First-principles data

ZnO:Na (rock salt, 8.33 cation% Na, 4.17% of O sites vacant for charge compensation), stress-free, one quasi-random Zn44Na4O46 cell
functional: LDA
remark: the same calculation in r2SCAN+rVV10 missed its lab check
energy relative to the wurtzite phase: 117.6 meV per formula unit

P-substituted zinc blende Al0.67Sc0.33N (2.08% of anion sites), stress-free, one quasi-random Al32Sc16PN47 cell
functional: HSE06 on r2SCAN+rVV10 geometries
remark: not checked against measurements
energy relative to the wurtzite phase: 107.5 meV per formula unit

Na+Y co-substituted ZnO in the zinc blende structure (cation site fractions: Na 8.33%, Y 8.33%), stress-free, one quasi-random Zn40Na4Y4O48 cell
functional: PBEsol
remark: not checked against measurements
energy relative to the wurtzite phase: 16.0 meV per formula unit

layered hexagonal (held flat) AlN with Ga on 8.33% of the cation sites and Lu on 8.33% of the cation sites, stress-free, one quasi-random Al40Ga4Lu4N48 cell
functional: HSE06 on r2SCAN+rVV10 geometries
remark: not checked against measurements
energy relative to the wurtzite phase: 234.1 meV per formula unit

layered hexagonal ZnO doped with 8.33 cat% Mn, held flat, stress-free, one quasi-random Zn44Mn4O48 cell
functional: r2SCAN
remark: not checked against measurements; a structure has almost no gap, so the k-mesh may be too coarse
energy relative to the wurtzite phase: 110.3 meV per formula unit

GaN in the flat-layer P6_3/mmc-type hexagonal structure (planarity imposed), with Mg on 25% and W on 8.33% of cation sites, stress-free, one quasi-random Ga32Mg12W4N48 cell
functional: LDA
remark: not checked against measurements
energy relative to the wurtzite phase: 241.9 meV per formula unit

rock-salt phase of Al0.75Sc0.25N containing 2.08 at.% Ca (cation basis) and 2.08 at.% O (anion basis), stress-free, one quasi-random Al35Sc12CaN47O cell
functional: r2SCAN
remark: the same calculation in r2SCAN+rVV10 missed its lab check
energy relative to the wurtzite phase: 209.1 meV per formula unit

Ca-doped rocksalt Zn0.67Mg0.33O with 16.7% of the cation sites substituted, stress-free, one quasi-random Zn24Mg16Ca8O48 cell
functional: r2SCAN+rVV10
remark: this method missed its lab check
energy relative to the wurtzite phase: -42.5 meV per formula unit

NaCl-type Zn0.67Mg0.33O with Sc on 8.33% of cation sites, compensated by 4.17% cation-site vacancies, stress-free, one quasi-random Zn26Mg16Sc4O48 cell
functional: PBEsol
remark: the same calculation in r2SCAN+rVV10 missed its lab check
energy relative to the wurtzite phase: -14.3 meV per formula unit

Mg+Zr co-substituted Al0.75Sc0.25N in the zinc blende structure (cation site fractions: Mg 2.08%, Zr 2.08%), stress-free, one quasi-random Al34Sc12ZrMgN48 cell
functional: HSE06 on r2SCAN+rVV10 geometries
remark: not checked against measurements
energy relative to the wurtzite phase: 115.0 meV per formula unit

zinc and molybdenum co-doped AlN, rocksalt phase, at 25% and 8.33% of the cation sites, respectively, stress-free, one quasi-random Al32Zn12Mo4N48 cell
functional: PBEsol
remark: the same calculation in r2SCAN+rVV10 missed its lab check; an electronic state is unsure; a structure has almost no gap, so the k-mesh may be too coarse
energy relative to the wurtzite phase: 241.0 meV per formula unit

GaN in the flat-layer P6_3/mmc-type hexagonal structure (planarity imposed), with Be on 16.7% and Ge on 16.7% of cation sites, stress-free, one quasi-random Ga32Be8Ge8N48 cell
functional: r2SCAN+rVV10
remark: not checked against measurements
energy relative to the wurtzite phase: 469.6 meV per formula unit

AlN in the flat-layer P6_3/mmc-type hexagonal structure (planarity imposed), with Mg on 8.33% and Ge on 8.33% of cation sites, stress-free, one quasi-random Al40Mg4Ge4N48 cell
functional: PBEsol
remark: not checked against measurements
energy relative to the wurtzite phase: 191.9 meV per formula unit

AlN in the flat-layer P6_3/mmc-type hexagonal structure (planarity imposed), with Mg on 6.25% and Mo on 2.08% of cation sites, stress-free, one quasi-random Al44Mg3MoN48 cell
functional: HSE06 on r2SCAN+rVV10 geometries
remark: not checked against measurements
energy relative to the wurtzite phase: 171.3 meV per formula unit

Zn+Ti co-substituted Al0.75Sc0.25N in the zinc blende structure (cation site fractions: Zn 8.33%, Ti 8.33%), stress-free, one quasi-random Al28Sc12Ti4Zn4N48 cell
functional: r2SCAN
remark: not checked against measurements
energy relative to the wurtzite phase: 96.2 meV per formula unit

GaN in the flat-layer P6_3/mmc-type hexagonal structure (planarity imposed), with Be on 8.33% and Zr on 8.33% of cation sites, stress-free, one quasi-random Ga40Be4Zr4N48 cell
functional: HSE06 on r2SCAN+rVV10 geometries
remark: not checked against measurements
energy relative to the wurtzite phase: 360.1 meV per formula unit

Al0.75Sc0.25N in the flat-layer P6_3/mmc-type hexagonal structure (planarity imposed), with Ca on 2.08% and Si on 2.08% of cation sites, stress-free, one quasi-random Al34Sc12SiCaN48 cell
functional: r2SCAN
remark: not checked against measurements
energy relative to the wurtzite phase: 135.7 meV per formula unit

In+La co-substituted AlN in the zinc blende structure (cation site fractions: In 8.33%, La 8.33%), stress-free, one quasi-random Al40In4La4N48 cell
functional: r2SCAN
remark: not checked against measurements
energy relative to the wurtzite phase: 46.6 meV per formula unit

layered hexagonal (held flat) AlN with Sr on 8.33% of the cation sites and Ti on 8.33% of the cation sites, stress-free, one quasi-random Al40Sr4Ti4N48 cell
functional: PBEsol
remark: not checked against measurements
energy relative to the wurtzite phase: 215.2 meV per formula unit

magnesium and hafnium co-doped AlN, rocksalt phase, at 12.5% and 12.5% of the cation sites, respectively, stress-free, one quasi-random Al36Mg6Hf6N48 cell
functional: PBEsol
remark: the same calculation in r2SCAN+rVV10 missed its lab check
energy relative to the wurtzite phase: 135.7 meV per formula unit

zinc and hafnium co-doped Al0.75Sc0.25N, rocksalt phase, at 4.17% and 4.17% of the cation sites, respectively, stress-free, one quasi-random Al32Sc12Hf2Zn2N48 cell
functional: HSE06 on r2SCAN+rVV10 geometries
remark: the same calculation in r2SCAN+rVV10 missed its lab check
energy relative to the wurtzite phase: 153.9 meV per formula unit

NaCl-type Zn0.67Mg0.33O with Zr on 2.08% of cation sites, compensated by 2.08% cation-site vacancies, stress-free, one quasi-random Zn30Mg16ZrO48 cell
functional: r2SCAN+rVV10
remark: this method missed its lab check
energy relative to the wurtzite phase: -17.4 meV per formula unit

lithium and phosphorus co-doped AlN, rocksalt phase, at 12.5% and 12.5% of the cation sites, respectively, stress-free, one quasi-random Al36Li6P6N48 cell
functional: r2SCAN+rVV10
remark: this method missed its lab check
energy relative to the wurtzite phase: 206.4 meV per formula unit

zinc-blende-type ZnO alloyed with Mn at a cation fraction of 4.17%, stress-free, one quasi-random Zn46Mn2O48 cell
functional: r2SCAN+rVV10
remark: not checked against measurements
energy relative to the wurtzite phase: 16.8 meV per formula unit